First-principles data

According to rev-vdW-DF2, Au₂TeBr₆ (R3̄, rhombohedral) has a harmonic mean of the directional hole effective masses of 1.252 m_e, a Hill shear modulus of 4.84 GPa, a VRH-averaged elastic modulus E of 13.37 GPa, an elastic modulus C11 of 30.36 GPa and an elastic modulus C12 of 23.81 GPa.
According to DFT (PBEsol), the rubidium calcium tin selenide Rb₂CaSn₂Se₄ (C2/m, monoclinic) (remark: doubtful) has a harmonic mean of the directional hole effective masses of 0.510 m_e.
According to N12, BaHSeBr (P63mc) has a harmonic mean of the directional hole effective masses of 1.801 m_e, a Hill shear modulus of 3.71 GPa, a VRH-averaged elastic modulus E of 10.29 GPa, an elastic modulus C11 of 21.48 GPa and an elastic modulus C12 of 19.33 GPa.
According to DFT (r2SCAN), the strontium copper indium selenide SrCu₃InSe₄ (Ama2, orthorhombic) (on the lattice of SrCu3InS4) has a harmonic mean of the directional hole effective masses of 0.531 m_e.
At the DFT (LDA) level, CsCl-type CsBr (Pm-3m) (-1.6% biaxial strain in the (110) plane) shows a harmonic mean of the directional hole effective masses of 0.861 m_e, an energy difference ΔE with respect to the unstrained lattice of 2.554 meV atom⁻¹ and a ⟨σ_∥⟩ (tension positive) of -0.756 GPa.
At the DFT (PBEsol) level, Sb₂SO₆ (Ccce, orthorhombic) (remark: doubtful) shows a harmonic mean of the directional hole effective masses of 1.131 m_e.
According to DFT (r2SCAN), SrCdCr2O8 (I-4m2) (remark: doubtful) has a harmonic mean of the directional hole effective masses of 5.727 m_e.
According to hybrid DFT (HSE06), AuCuCs₂Cl₂Br₄ (I4/mmm, tetragonal) (-3% uniaxial strain along [100], other dimensions held) (remark: doubtful) has a harmonic mean of the directional hole effective masses of 0.402 m_e.
At the WC level, brookite (TiO₂) shows a harmonic mean of the directional hole effective masses of 1.489 m_e. In the lab, TiO2 (anatase, I41/amd) shows a hole mass of 0.8 m_e.
At the GLLB-SC level, AgBC₄N₄ (P4̄3m, cubic) (remark: doubtful) shows a harmonic mean of the directional hole effective masses of 4.391 m_e.
At the DFT (PBEsol) level, Tl₄F₃Br (Pmmm, orthorhombic) (remark: doubtful) shows a harmonic mean of the directional hole effective masses of 0.325 m_e.
According to DFT (r2SCAN), ordered BeHg₀.₅Zn₀.₅Te₀.₅Se₁.₅ (Cm, monoclinic) (-1.6% biaxial strain in the (001) plane) has a harmonic mean of the directional hole effective masses of 0.342 m_e, an energy difference ΔE with respect to the unstrained lattice of 4.253 meV atom⁻¹ and a ⟨σ_∥⟩ (tension positive) of -1.853 GPa.
At the DFT (r2SCAN) level, TiPbGe₂O₇ (C2, monoclinic) (on the lattice of CaTiGe2O7) shows a harmonic mean of the directional hole effective masses of 1.690 m_e.
According to DFT (r2SCAN), Y2CuAgSe4 (Pm) (+2.4% biaxial strain in the (001) plane) has a harmonic mean of the directional hole effective masses of 0.517 m_e, an energy difference ΔE with respect to the unstrained lattice of 8.747 meV atom⁻¹ and a ⟨σ_∥⟩ (tension positive) of 2.360 GPa.
At the DFT (r2SCAN) level, Y₂SiWO₈ (I4̄, tetragonal) (remark: doubtful) shows a harmonic mean of the directional hole effective masses of 4.066 m_e.
According to DFT (PBEsol), ordered Al₂S₂Se₀.₅Te₀.₅ (C2/m, monoclinic) has a harmonic mean of the directional hole effective masses of 0.936 m_e and a median of the energy distribution of optical transitions of 3.721 eV.
According to DFT (PBEsol), the radium strontium oxide RaSrO₄ (C2/m, monoclinic) (at 12 GPa) has a harmonic mean of the directional hole effective masses of 2.493 m_e.
According to HLE17, C₁₀H₂₀MgO₁₂ (P1̄, triclinic) (at 1.5 GPa) has a harmonic mean of the directional hole effective masses of 5.118 m_e.
According to DFT (PBEsol), HfHgCu₂S₃Se (Cm, monoclinic) (remark: doubtful) has a harmonic mean of the directional hole effective masses of 0.576 m_e.
According to DFT (r2SCAN), Ge2TeS3 (C2) (-0.5% uniaxial strain along [010]) (remark: doubtful) has a harmonic mean of the directional hole effective masses of 1.416 m_e.
At the DFT (r2SCAN) level, Na₃PO₄ (I4̄2m, tetragonal) (remark: doubtful) shows a harmonic mean of the directional hole effective masses of 7.671 m_e.
At the DFT (LDA) level, C₄H₃N₃ (Pc, monoclinic) (remark: doubtful) shows a harmonic mean of the directional hole effective masses of 6.690 m_e.
According to r2SCAN+D4, ordered InSe₀.₅S₀.₅ (P6̄m2, hexagonal) (+2% biaxial strain in the (0001) plane) has a harmonic mean of the directional hole effective masses of 0.224 m_e, an energy difference ΔE with respect to the unstrained lattice of 5.898 meV atom⁻¹ and a ⟨σ_∥⟩ (tension positive) of 1.676 GPa.
At the AK13 level, GaSF (P3m1, trigonal) (remark: doubtful) shows a harmonic mean of the directional hole effective masses of 2.543 m_e.